When a neutral Ga self-interstitial (Ga_i) in ordered In4.5Ga0.5Sn (space group P4/mmm) (24-atom supercell, referenced to the pure elements) is calculated with SCAN+rVV10 (remark: doubtful: it includes the strain energy of another functional's geometry), the formation energy is 0.07 eV. When the (10-10) Ta2Ni3Zn surface (space group P63/mmc) (12.6 Å slab) is calculated with HSE06, the work function is 4.34 eV.